Compound	Symmetry	System	Functional	Remark	Result
W	Pm-3n	dissolved Na	PBEsol on r2SCAN geometries	the same calculation in r2SCAN missed its lab check on differences between solutes	equilibrium vacancy-mechanism diffusion activation energy Q, measured from its lowest-energy site 6.00 eV
In-site-doped InSb (F-43m) with 4.5×10²⁰ B atoms per cm³ (3.12% of that sublattice)	-	periodic array of neutral dopants, at the undoped r2SCAN+rVV10 lattice, no spin-orbit coupling	r²SCAN	the same calculation in HSE06 missed its lab check; the doped cell's gap is inverted; the doped cell is a semimetal	theoretical change in the gap between the host-like VBM and CBM on doping -0.153 eV
gaseous Zr(OiPr)2	-	name: diisopropoxozirconium	G0W0@ωB97X-D3(BJ)//ωB97X-D3(BJ)	not checked against measurements; a ground state's spin is unsure; spin-contaminated	binding energy of occupied level 13 counted down from the HOMO, degenerate levels counted once 19.2 eV; binding energy of occupied level 14 counted down from the HOMO, degenerate levels counted once 19.4 eV; binding energy of occupied level 15 counted down from the HOMO, degenerate levels counted once 22.6 eV; binding energy of occupied level 16 counted down from the HOMO, degenerate levels counted once 24.4 eV; binding energy of occupied level 17 counted down from the HOMO, degenerate levels counted once 29.8 eV; binding energy of occupied level 18 counted down from the HOMO, degenerate levels counted once 36.6 eV
bare Ru(0001) surface	-	band of the antisymmetric Mo-Cl stretch of Cl bonded to Mo and Ru (one mode per cell) at the reacting site after the step MoCl4* → MoCl3* + Cl* (earlier: MoCl5 dissociates at its bond to Cl), 1.0 nm² cell	rev-vdW-DF2	such values missed their lab check in r2SCAN+rVV10; the product may have lower forms	ν̃_harm 308 1/cm
MoF3 adsorbed on the Si-terminated Mo3Si(110) surface precovered with 17.7 Si atoms/nm²	-	1.35 nm² cell	RPBE//rev-vdW-DF2	the same calculation in rev-vdW-DF2 missed its lab check on clean surfaces; an adsorbed state may be short-lived; the search may have missed a lower arrangement of the layer	ΔE_ads (negative for stable adsorption) -1.98 eV; adsorption energy relative to that on the clean surface (positive = destabilized) 0.62 eV
hafnon (HfSiO4)	-	Bi on the Si site	HSE	this method missed its lab check on levels	emission FWHM at 300 K for electron capture in charge state 0 0.73 eV
wurtzite GaN	-	Al on the Ga site neighboring Zn on the Ga site, net spin 1 μB at charge 0 and 0 μB at charge -1	DD-r2SCAN	such values missed their lab check	vertical emission energy for radiative electron capture at charge state 0 2.37 eV; vertical valence-band-to-defect transition energy, initial charge 0 1.32 eV
amorphous In-Zn-O with In:Zn = 1:2	-	O atom (bonded to 4 Zn; 3.13 Å from the defect) at an O vacancy (charge 0; the missing O was bonded to 1 In and 3 Zn; nearest metals Zn at 1.6 Å, In at 1.6 Å, Zn at 2.2 Å, Zn at 2.8 Å and In at 3.3 Å)	r²SCAN	such values missed their lab check; a learned potential made the glass; it may ionize in a larger cell	C_Q(¹⁷O) -2.51 MHz; EFG asymmetry parameter η 0.60
OH-terminated amorphous SiO2 (4.1 OH nm⁻²)	-	reaction O-H* + O-Al(acac)2* → (O)2Al(acac)* + Hacac (later ligand exchange; following O-H* + Al(acac)3 → O-Al(acac)2* + Hacac; the grafted Al is bonded to one O of the surface), 1.45 nm² cell	RPBE//r2SCAN+rVV10	not checked against measurements; may be largely strain; one patch of a glass that a learned potential made	reaction energy to the separated products 0.64 eV; ΔE to the adsorbed products (before desorption) 0.80 eV; ΔE for desorption of the volatile product -0.16 eV
aqueous Hf–N bond cleavage by HF and H3O⁺ in the HfF3-NH2 cluster model of an oxidized hafnium nitride surface	-	3 further explicit waters, etchant at 1 mol/L, its parts already together, a path on which the metal first binds the new group	PBE0-D3(BJ)/SMD//B3LYP-D4	this method missed its lab check; the metal has fewer neighbors than in many solids, so may react far more easily than its film; the metal may hold too few waters; ωB97M-V's barriers on metals are below measured ones	Gibbs energy of activation at 25 °C taken as the largest increase from the reactants or any preceding minimum 54.1 kJ mol⁻¹; common logarithm of the transition-state theory (TST) rate per bond per second with 1 molar pre-associated etchant at 25 °C 3.3
decomposition of adsorbed Al(CH3)3 to adsorbed Al(CH3)2 and adsorbed CH3 on Mo(110) with 8.0 preadsorbed Cl atoms per nm²	-	1.12 nm² cell	r2SCAN+rVV10//rev-vdW-DF2	the same calculation in rev-vdW-DF2 missed its lab check on clean surfaces' barriers; the saddle has no imaginary mode on a rigid slab; the layer rearranges into a higher form than its reference, and a lower one may exist	intrinsic activation energy of the surface step, from the adsorbed reactant 0.85 eV; transition-state energy relative to the gas-phase reactant 0.29 eV
Si3H8* dissociation into SiH3SiH2SiH2* and H* on Si-terminated NbSi2(10-12) with 6.5 preadsorbed Br atoms per nm²	-	1.53 nm² cell	r2SCAN+rVV10//rev-vdW-DF2	the same calculation in rev-vdW-DF2 missed its lab check on clean surfaces' barriers; the surface itself rearranges; the layer rearranges into a higher form than its reference, and a lower one may exist; the barrier may be far too high, as the top wasn't joined to the reactant; getting through the layer probably has a higher barrier; no saddle, as the path falls straight to the products	apparent barrier along the proposed path, referenced to the gas-phase reactant 0.10 eV
amorphous MgSiO3	-	reaction Si-O + H2 → Si-H + H-O of one molecule with one Si-O bond, at one 1.73 Å bond picked as typical, with the attacked Si bonded to 4 O, and the leaving O to 2 Si and 1 Mg at angles of 94° and 158° to the bond	PBE0-D3(BJ) on r2SCAN+rVV10 geometries	a learned potential made the glass; a higher saddle may lie on the way	theoretical gamma-point energy gap of the simulation cell at the TS geometry 6.30 eV
monolayer WS2 on a polar monolayer of CuInP2Se6	-	2×2 on 1×1 cells, the polar layer strained to fit, the polar layer's dipole towards WS2, which lies on its side with the Cu	optB86b-vdW	not checked against measurements; sensitive to the choice of valence shells	interlayer binding energy per unit area 21.65 meV/Å^2; interlayer distance between facing atomic planes 3.300 Å
m-ZrO2	-	Se on the O site, charge +1, spin 1/2, on the O site with 3 Zr at a mean 2.09 Å, about C1 symmetry, nucleus: O with 3 Zr at 2.09 to 2.20 Å, 2.58 Å from the atom with the most spin	HSE	this charge is never the stable one	¹⁷O principal hyperfine coupling constant (smallest in magnitude) -4.80 MHz; ¹⁷O principal hyperfine coupling constant (middle by magnitude) -5.02 MHz; oxygen-17 hyperfine interaction tensor eigenvalue farthest from zero -26.5 MHz; core-polarization contribution to the ¹⁷O isotropic hyperfine coupling constant 5.86 MHz
ZrSSe (Se-Zr-S from the bottom) on ZrS2 bilayer with the ZrS2 layer on AbC and the ZrSSe layer on BcA sites	-	sites lettered from the bottom, anions in capitals, strained to a common lattice	HSE06-D3(BJ) on r2SCAN+rVV10 geometries	not checked against measurements; sensitive to the layer spacing, which this method didn't relax	total energy referenced to the AbC AbC stacking order 37.76 meV per unit cell
rock-salt PbSe	Fm-3m	Al on Pb's site, with the pure elements as reservoirs	HSE	not checked against measurements	defect formation energy E^f for a mid-gap Fermi level -0.27 eV; lowest-formation-energy charge state at midgap 1 e; charge-state +1 formation energy (E_F at the VB maximum) -0.63 eV
H3PO4-induced splitting of Sn(OH)3-OSn(OH)3 (SnO2 model cluster) at its Sn–O bond under aqueous conditions	-	4 further explicit waters, etchant at 1 mol/L, a path on which the metal first binds the new group	ωB97M-V/SMD//B3LYP-D4	this method missed its lab check; includes the metal's uptake of water; the metal may hold too few waters; forms with a further bridge, which can be much lower, were left out	Gibbs free energy of the reactant complex relative to the separated reactants at 25 °C -108.8 kJ mol⁻¹; Gibbs free energy change at 25 °C from the separated reactants to transition state 1 (Sn-O bond-forming step) -80.0 kJ mol⁻¹; ΔG(separated reactants → intermediate) at 25 °C, with the bond still intact and a new ligand other than water on the metal -124.3 kJ mol⁻¹; product-complex free energy at 25 °C, referenced to the free reactants -97.8 kJ mol⁻¹
Si on C's site near the interface of nitrided SiO2 on the polar faces of 4H-SiC	-	3.1 Å into the 4H-SiC from interface 2, the C face, (000-1), of 4H-SiC against nitrided SiO2, at a site bonded to 4 Si	HISS	one site in one model; not converged with the cell's size; a broken-symmetry spin state; the same calculation in HSE06 missed its lab check	U_eff (q = +1) 0.40 eV
breaking of the Si-N bond by H2PO4⁻(aq) in SiN_x modeled as the cluster Si(NH2)F2-N(SiH3)2	-	3 further explicit waters, etchant at 1 mol/L, associative path	r2SCAN-D4/SMD//B3LYP-D4	this method missed its lab check	free energy of the adduct INT4 relative to the isolated reactants at 25 °C -40.6 kJ mol⁻¹; free energy of the fifth transition state (hydrogen transfer) with respect to the isolated reactants at 25 °C -27.5 kJ mol⁻¹; G_rel of the 5th intermediate (adduct, T = 25 °C, referenced to separated reactants) -39.9 kJ mol⁻¹; Gibbs energy of the sixth activated complex (Si-N cleavage) minus the summed Gibbs energies of the isolated reactants at 25 °C -22.1 kJ mol⁻¹; product-complex free energy at 25 °C, referenced to the free reactants -66.6 kJ mol⁻¹
elementary step SiBrN(CH3)2* → N(CH3)2* + SiBr* over silicon-terminated ZrSi2(021) indexed with c < a < b	-	-	harmonic transition-state theory on RPBE//rev-vdW-DF2	-	log10 of the forward rate constant in s⁻¹ at 200 °C 6.0; log10 of the forward rate constant in s⁻¹ at 300 °C 7.0; log10 of the forward rate constant in s⁻¹ at 400 °C 7.8; log10 of the reverse rate coefficient in s⁻¹ per surface site at 300 °C, for unit coverages of the reacting species 2.7
AlN(10-10), with one OH on each top Al and one H on each top N	-	etch step *Al + *OH + HCl(g) + H2O(g) → *Al-Cl + H2O(g) + H2O(g) (HCl turning OH into H2O, with H2O as the proton's relay), 0.93 nm² cell	RPBE//r2SCAN+rVV10	not checked against measurements; a higher saddle may lie on the way; the saddle covers only a later part of the step; the surface is metastable, as it has a lower form	activation barrier from an intermediate 0.80 eV; transition-state energy relative to the separated reactants 0.47 eV; overall activation energy (maximum energy rise from any state to any later state, desorption included) 0.80 eV
Hf(CH3O)(CH3)* → Hf(CH3)* + CH3O* on HfSi(210) (Si-term., b < c < a)	-	-	harmonic transition-state theory on RPBE//rev-vdW-DF2	-	log10 of the forward rate constant in s⁻¹ at 200 °C -2.5; log10 of the forward rate constant in s⁻¹ at 300 °C 0.2; log10 of the forward rate constant in s⁻¹ at 400 °C 2.1; log10 of the reverse rate coefficient in s⁻¹ per surface site at 300 °C, for unit coverages of the reacting species 7.2
gas-phase adduct of PtF6 with N2H4 preceding protonolysis to Pt(NH2NH)F5 and HF	-	triplet	ωB97M-V//ωB97X-D3(BJ)	not checked against measurements; strong spin-orbit coupling is left out	H(298 K) − ΣH(free reactants, 298 K) -352.7 kJ mol⁻¹
Zr–O bond cleavage in Zr(OH)3-OZr(OH)3 (a cluster model of ZrO2) by F⁻ in aqueous solution	-	6 further explicit waters, etchant at 1 mol/L, a path on which the metal first binds the new group	ωB97M-V/SMD//B3LYP-D4	this method missed its lab check; includes the metal's uptake of water; the metal may hold too few waters; forms with a further bridge, which can be much lower, were left out	E_elec(RC) rel. to isolated reactants -172.6 kJ mol⁻¹; electronic energy ΔE of the first TS (formation of the zirconium-fluorine bond) with the isolated reactants as zero -143.0 kJ mol⁻¹; INT electronic energy vs. separated reactants (non-water ligand added to metal, target bond unbroken) -198.9 kJ mol⁻¹; E_el(TS2, Zr–O cleavage) − E_el(separated reactants) -149.4 kJ mol⁻¹; electronic energy of the exit-channel complex relative to the separated-reactant asymptote -168.8 kJ mol⁻¹
MoC	P-6m2, no. 187	Bi on the C site	PBEsol on r2SCAN geometries	not checked against measurements	heat of solution of bismuth (references: bulk Bi, diamond-phase carbon) 9.84 eV
W-for-Al substitution at the Σ5 (210)[001] symmetric tilt grain boundary in NiAl of CsCl type	-	substituting on the most open Al site, one solute atom per 0.73 nm²	r²SCAN	not checked against measurements	energy change on moving the solute from a substitutional site in bulk NiAl to the segregation site -0.47 eV
amorphous Ga-Zn-O with Ga:Zn = 2:1	-	O atom (bonded to 2 Ga and 1 Zn at 1.80 to 1.99 Å), defect-free, quenched sample 6	HSE06 on r2SCAN geometries	such values missed their lab check; a learned potential made the glass	C_Q(¹⁷O) 4.77 MHz
polar Pca2₁ Hf0.5Zr0.5O2 with cation-site fractions of 6.25% Y and 6.25% Ta	-	(001) film at 0% biaxial strain, one quasi-random Hf14Zr14Y2Ta2O64 cell, lowest unconstrained path found for polarization reversal in 32 formula units	r2SCAN+rVV10	-	cell volume per cation at the saddle point 33.71 Å3; theoretical E_gap (at the transition state) 4.20 eV
HfN	Fm-3m, no. 225	Zr on the Hf site	RPBE on r2SCAN geometries	not checked against measurements	dissolution energy of Zr with elemental bulk Zr and Hf as reference states -0.22 eV
zinc-blende CdTe	-	As on the Te site neighboring a Te-site vacancy, charge +1	r²SCAN	-	q_Bader(Cd) for one atom 5.6 Å from the defect center 0.57 e; avg. Bader charge (4 Te sites, 6.1 Å from defect center) -0.59 e; avg. Bader charge (4 Te sites, 6.2 Å from defect center) -0.58 e; q_Bader(Te) for one atom 6.9 Å from the defect center -0.59 e; q_Bader(Te) for one atom 7.0 Å from the defect center -0.59 e
bare Ir(111)	-	ordered monolayer of the phosphonic acid C18H39O3P (R-PO(OH)2 → RPO3H* + ½ H2, R = octadecyl), 5.24 molecules per nm², 1 per cell	r2SCAN+rVV10 on rev-vdW-DF2 geometries	this kind of calculation missed its lab check; such changes were mostly too negative	work function difference (coated minus uncoated) -2.69 eV